DFT results

Within DFT (r2SCAN), Ta3B in P-3m1 is found to have a mean atomic volume of 15.6 Å³/atom.
Within DFT (r2SCAN), Cu5NbO4 in P1 is found to have a mean atomic volume of 12.8 Å³/atom.
Within DFT (r2SCAN), N5TaY2Zn2 in P2_1/m is found to have a mean atomic volume of 13.6 Å³/atom.
Y2ZnGeO6 in I-42m was studied in DFT (r2SCAN), where its mean atomic volume equals 13.2 Å³/atom.
Mg5O3 in R-3m was studied in DFT (r2SCAN), where its mean atomic volume equals 12.3 Å³/atom.
Within DFT (r2SCAN), Cu2O4Zn in I4_1/a is found to have a mean atomic volume of 9.7 Å³/atom.
Sr5P2O2 in Pbcm was studied in DFT (r2SCAN), where its mean atomic volume equals 24.8 Å³/atom.
Within DFT (r2SCAN), Cu2IrO4 in P2/m is found to have a mean atomic volume of 11.0 Å³/atom.
CsFeO2 in Cmce was studied in r²SCAN+U, where its mean atomic volume equals 19.8 Å³/atom.
Within DFT (r2SCAN), Y2MgZrO6 in R3 is found to have a mean atomic volume of 13.0 Å³/atom.
Ge2MoO6 in C2/c was studied in r²SCAN+U, where its mean atomic volume equals 13.2 Å³/atom.
Within r²SCAN+rVV10, Sc2O2Te in P63/mmc is found to have a mean atomic volume of 15.7 Å³/atom.
Ga2HfO5 in Pbam was studied in DFT (r2SCAN), where its mean atomic volume equals 10.4 Å³/atom.
Within DFT (r2SCAN), N4Ta2Zn in P2_12_12_1 is found to have a mean atomic volume of 11.9 Å³/atom.
CFe2MnTi3 in Fd-3m was studied in DFT (r2SCAN), where its mean atomic volume equals 12.8 Å³/atom.
Al2Co in Pnma was studied in DFT (r2SCAN), where its mean atomic volume equals 12.8 Å³/atom.